DFT results

ordered HgS0.8Se0.2 (space group Cm)
functional: vdW-DF-cx
remark: doubtful: it includes the strain energy of another functional's geometry
formation energy per atom: -0.16 eV per atom

ordered Sn0.5Si0.5Se2 (space group I-4)
functional: DFT (PBE)
formation energy per atom: -0.38 eV per atom

CaO6SrZr2 (space group P4/mmm)
functional: DFT (PBE)
remark: doubtful: it includes the strain energy of another functional's geometry
formation energy per atom: -3.37 eV per atom

ClFLi2 (space group P4/mmm)
functional: DFT (PBEsol)
formation energy per atom: -2.25 eV per atom